Formula, Symmetry, Theory, Enthalpy of formation [eV per atom]
hexagonal GaAgSc, #187, HSE, -0.5